DFT results

BaNi3Se4 (P21/c)
functional: r2SCAN
mass per unit volume: 5.97 g/cm3
signed distance to the hull of all other phases (positive above): 104 meV per atom
cohesive energy (E_coh): 4.02 eV/atom
DOS at the Fermi level: 0.29 per eV per atom